DFT results

Crystal, Symmetry, System, Theory, Remark, Magnetic moment [μB per atom]
CuFeS2, I-4, +4.5% uniaxial strain along [001], optB88-vdW, -, 0.0
CaVMnP2, No. 119, -, PBEsol, -, 0.3
NpPd3, No. 221, -, HSE06, -, 0.0
Fe4NiGa2, R-3m, -, PBEsol, -, 1.2
Fe4Ga3Ge, No. 123, -, AM05, -, 0.2
MnPd5As, No. 123, uud state, rev-vdW-DF2, -, 0.2
Fe5CoRh2, No. 139, -, PBEsol, -, 2.2
FeNi4Zn2Sn, No. 123, same cell size and shape as FeIr4Zn2Sn, r2SCAN, -, 0.6
Sr2FeCuO4, No. 12, pressurized to 4.5 GPa, PBE0, -, 0.0
Cr2NiZn, No. 123, -, r2SCAN, -, 0.0
GdNbO4, I41/a, +2.4% biaxial strain in the (001) plane, r2SCAN, -, 1.2
Ba2CoOsO6, No. 139, -, WC, not the ground state, 0.4